Calculated properties

| Crystal | Symmetry | System | experiment | Method | Remark | Result |
|---|---|---|---|---|---|---|
| ordered Ga$_{0.5}$Al$_{0.5}$Sb | C222 | Te-for-Sb substitution (Te$_{\mathrm{Sb}}$), 16.7% Te | - | DFT (r2SCAN) | - | lattice constant a 3.295 Å; lattice constant b 7.611 Å; lattice constant c 7.692 Å; mean distance from the doped site to its 6 nearest neighbours 3.088 Å; change in volume per atom 2.713 % |
| CrCuAl | P4/nmm | Cd-for-Al substitution (Cd$_{\mathrm{Al}}$), 1 in 8 | - | DFT (r2SCAN) | - | lattice constant a 2.956 Å; lattice constant c 8.615 Å; mean distance from the doped site to its 14 nearest neighbours 2.771 Å; change in volume per atom 2.114 % |
| Hf8Si | I4/mmm | - | - | DFT (r2SCAN) | - | lattice constant a 9.379 Å; lattice constant c 4.276 Å; density 12.85 g/cm³; mean distance to the nearest neighbour 3.040 Å; shortest distance between two atoms 3.029 Å |
| Pt$_2$AuZn$_7$ | P3m1 | - | - | DFT (r2SCAN) | - | lattice constant a 4.285 Å; lattice constant c 10.23 Å; density 10.67 g/cm³; mean distance to the nearest neighbour 2.532 Å; shortest distance between two atoms 2.474 Å |
| Ti$_2$FeIr | Fm$\bar{3}$m | Ni-for-Fe substitution (Ni$_{\mathrm{Fe}}$), 1 in 8 | - | DFT (PBEsol) | - | lattice constant a 6.035 Å; mean distance from the doped site to its 8 nearest neighbours 2.624 Å; change in volume per atom 0.141 % |
| MoNi$_2$ | P6/mmm | - | - | DFT (r2SCAN) | - | lattice constant a 4.069 Å; lattice constant c 2.507 Å; density 9.853 g/cm³; mean distance to the nearest neighbour 2.402 Å; shortest distance between two atoms 2.349 Å |
| WP2 | C2/m | Cd substituting for W, 1 in 12 | - | DFT (r2SCAN) | - | lattice constant a 8.568 Å; lattice constant b 3.225 Å; lattice constant c 7.491 Å; mean distance from the doped site to its 11 nearest neighbours 2.829 Å; change in volume per atom 2.290 % |
| V$_8$Ru | I4/mmm | Nb-for-vanadium substitution (Nb$_{\mathrm{V}}$) (next to 2 Ru and 6 V), 1 in 24 | - | DFT (r2SCAN) | - | lattice constant a 8.989 Å; lattice constant c 2.983 Å; mean distance from the doped site to its 8 nearest neighbours 2.645 Å; change in volume per atom 1.457 % |
| V$_4$MnIr$_5$ | P4/mmm | Ta-for-vanadium substitution (Ta$_{\mathrm{V}}$) (site 2 of 2), 25% Ta | - | DFT (PBEsol) | - | lattice constant a 2.752 Å; lattice constant c 18.25 Å; mean distance from the doped site to its 12 nearest neighbours 2.789 Å; change in volume per atom 4.346 % |
| Ti5CuSb3 | P63/mcm | Mo substituting for Ti (8-fold site), 1 in 20 | - | DFT (r2SCAN) | - | lattice constant a 8.134 Å; lattice constant c 5.476 Å; mean distance from the doped site to its 8 nearest neighbours 2.843 Å; change in volume per atom -0.298 % |
| corundum-type V$_2$O$_3$ | R$\bar{3}$c | W-for-vanadium substitution (W$_{\mathrm{V}}$), 1 in 16 | - | DFT (r2SCAN) | doubtful | lattice constant a 4.940 Å; lattice constant c 14.20 Å; mean distance from the doped site to its 6 nearest neighbours 2.053 Å; change in volume per atom -0.038 % |
| Hg | P63/mmc | - | Hg (solid, R-3m): density 14.19 g/cm³ | DFT (PBEsol) | - | lattice constant a 3.185 Å; lattice constant c 10.68 Å; density 14.20 g/cm³; mean distance to the nearest neighbour 3.185 Å; shortest distance between two atoms 3.185 Å |